First-principles data

compound & case & theory & remark & quadrupole coupling constant C_Q of ¹¹⁵In [MHz] & quadrupolar asymmetry \\
\hline
a-In-Zn-O (cation ratio In:Zn = 2:1) & In atom (neighbours O at 2.09, 2.12, 2.15, 2.21 and 2.28 Å; nearest metal Zn at 3.25 Å; 2.61 Å from the defect) at interstitial H (charge +1; as a hydroxyl; nearest metals In at 2.6 Å, In at 2.6 Å, In at 2.6 Å, In at 2.7 Å and Zn at 2.8 Å) & r2SCAN & such values missed their lab check, which had only other elements; a learned potential made the glass; includes a lasting rearrangement of the glass & 143 & 0.48 \\
a-In-Zn-O (cation ratio In:Zn = 5:1) & In atom (bonded to 6 O at 2.15 to 2.28 Å), pristine, quenched model 4 & r2SCAN & such values missed their lab check, which had only other elements; a learned potential made the glass & -71 & 0.83 \\